DFT results

| Compound | System | Method | Remark | Anharmonic wavenumber (Morse estimate) [cm-1] |
|---|---|---|---|---|
| (101) surface of α-cristobalite SiO₂ with 4.9 Q³ silanols/nm² | band of the O-H stretch of hydrogen-bonded OH bonded to Si (the lower in wavenumber of 2 such; one mode per cell) at the reacting site after the step O-H* + SiMe3(OMe) → O-SiMe2(OMe)* + CH4, slab model with a cell area of 1.6 nm² | r2SCAN+rVV10 | such values missed their lab check in r2SCAN+rVV10; the product may have lower forms; rough for a hydrogen-bonded group | 3182 |